Simulation summary

Sn2PbS2Se [No. 63] by PBE (remark: doubtful: the cell and its end members may not have kept one structure) -> energy of mixing from Pb3S2Se and Sn3S2Se in the I4/mmm structure -0.415 meV/atom